DFT results

- BaZnAlSi2 [I-4m2, no. 119]: GGA-PBEsol softest optical mode frequency at q = 0 (negative if unstable) 102.2 1/cm
- LiBaInCl6 [P312, no. 149]: GGA-PBEsol softest optical mode frequency at q = 0 (negative if unstable) 40.09 1/cm